Simulation summary

hexagonal ordered GaTe0.5S0.5 [P6_3mc]
functional: r2SCAN+D3(BJ)
volume: 25.8 Å3/atom

monoclinic TiMo3W2PtCu [Pm]
functional: HSE06
volume: 15.1 Å3/atom